Computed values

According to PBEsol+DMFT, the (100) surface plane of orthorhombic K2CuVS4 (potassium copper vanadium sulfide) in Fddd (4.0 Å film) has a largest lasting moment of a d shell in the paramagnet of 3.045 μB and a largest instantaneous moment of a d shell of 3.201 μB.

According to PBEsol+DMFT, A15 Cr3Ge has a largest lasting moment of a d shell in the paramagnet of 0.159 μB and a largest instantaneous moment of a d shell of 1.951 μB.

At the PBEsol+DMFT level, rhombohedral Ca2LaRuO6 (calcium lanthanum ruthenium oxide) in R-3 shows a largest lasting moment of a d shell in the paramagnet of 2.432 μB and a largest instantaneous moment of a d shell of 2.734 μB.

At the PBEsol+DMFT level, hexagonal Sc3Rh2In3 intermetallic in P-62m shows a largest lasting moment of a d shell in the paramagnet of 0.043 μB, a largest instantaneous moment of a d shell of 1.170 μB and a mass enhancement of the quasiparticles of 1.029.

According to PBEsol+DMFT, tetragonal SrRh2Sn2 intermetallic in I4/mmm has a largest lasting moment of a d shell in the paramagnet of 0.030 μB, a largest instantaneous moment of a d shell of 1.139 μB and a mass enhancement of the quasiparticles of 1.068.

According to PBEsol+DMFT, a neutral Co-on-Ni antisite in Co2NiAl in P4/mmm (32-atom cell) has a largest lasting moment of a d shell in the paramagnet of 0.705 μB and a largest instantaneous moment of a d shell of 1.538 μB.

According to PBEsol+DMFT, trigonal Sr3Mn2NiO9 (strontium manganese nickel oxide) in P-3m1 has a largest lasting moment of a d shell in the paramagnet of 2.925 μB and a largest instantaneous moment of a d shell of 3.138 μB.

At the PBEsol+DMFT level, a S(Cl) center (1-fold site) in diaboleite (H4Pb2CuO4Cl2) (1 in 4) shows a largest lasting moment of a d shell in the paramagnet of 0.861 μB and a largest instantaneous moment of a d shell of 0.972 μB.

At the PBEsol+DMFT level, cubic HfNbMnCo intermetallic in F-43m shows a largest lasting moment of a d shell in the paramagnet of 0.679 μB, a largest instantaneous moment of a d shell of 1.849 μB and a mass enhancement of the quasiparticles of 1.949.

According to PBEsol+DMFT, the (110) surface plane of cubic IrRhZnAl intermetallic in F-43m (4.2 Å film) has a largest lasting moment of a d shell in the paramagnet of 0.129 μB, a largest instantaneous moment of a d shell of 1.115 μB and a mass enhancement of the quasiparticles of 1.099.

According to PBEsol+DMFT, a V(Co)⁰ center (next to 12 Co) in cubic Co7Ga intermetallic in Fm-3m (32-atom cell) has a largest lasting moment of a d shell in the paramagnet of 0.714 μB and a largest instantaneous moment of a d shell of 1.594 μB.

According to PBEsol+DMFT, a V(Co)⁰ center in tetragonal Mn2CoGe (manganese cobalt germanide) in P4/mmm (32-atom cell) has a largest lasting moment of a d shell in the paramagnet of 2.578 μB and a largest instantaneous moment of a d shell of 3.004 μB.